Computed values

Task: estimate the r²SCAN on HSE06 geometries result for substitutional nitrogen on the oxygen site complexed with substitutional yttrium on the hafnium site in m-hafnium oxide (charge -1, spin 1/2, on the O site with 4 Hf at a mean 2.20 Å, about C1 symmetry, nucleus: O with 2 Hf at 2.00 to 2.08 Å and 1 Y at 2.16 Å, 2.67 Å from the atom with the most spin) (remark: this charge is never the stable one; in a test radical the isotropic part was over 25% off the all-electron value).
Answer: Fermi contact hyperfine coupling a_iso of ¹⁷O -8.30 MHz and A_dip(¹⁷O) (A∥ = A_iso + 2A_dip) -4.84 MHz

Task: estimate the PBEsol on HSE06 geometries result for substitutional hafnium on the aluminum site complexed with an aluminum vacancy defect in alpha-alumina [R3̄c] (charge +2, spin 2, about C1 symmetry, nucleus: O with 4 Al at 1.87 to 1.98 Å, 4.84 Å from the atom with the most spin) (remark: the ground state is unsure).
Answer: Fermi contact hyperfine coupling a_iso of ¹⁷O -5.12 MHz, A_dip(¹⁷O) (A∥ = A_iso + 2A_dip) -6.46 MHz, ¹⁷O C_Q 3.08 MHz and spin-up minus spin-down electron count in the atom's Voronoi cell 0.158 electrons